Computed values

formula	system	theory	shortest distance from the molecule's Cl to the surface's Cu [Å]	Q_Bader(adsorbate) [e]
Cu (111), bare	dichlorobis(cyclopentadienyl)hafnium adsorbed, 0.88 nm² supercell	r2SCAN+rVV10	2.51	-0.02